The F–vacancy complex (F_i–Vac_Si) in 4H-SiC [P63mc] (4H polytype, -3 charge state, Si site with 4 C neighbors at 1.88–1.89 Å) was studied in r2SCAN meta-GGA, where its Bader charge of Si (mean over 3 atoms 3.1 Å from the defect's centre) equals 2.75 e, its Bader charge of Si (mean over 3 atoms 3.2 Å from the defect's centre) equals 2.74 e, its Bader charge of C (one atom 3.2 Å from the defect's centre) equals -2.74 e, its Bader charge of Si (mean over 2 atoms 3.6 Å from the defect's centre) equals 2.75 e and its Bader charge of Si (one atom 3.7 Å from the defect's centre) equals 2.75 e.